{"compound": "SrCa3Rh4Sn4", "space_group": "I4mm", "method": "MS0", "remark": "doubtful: it includes the strain energy of another functional's geometry", "ΔH_mix relative to SrRhSn (P4/nmm) and CaRhSn (P4/nmm) [meV per atom]": 3.368}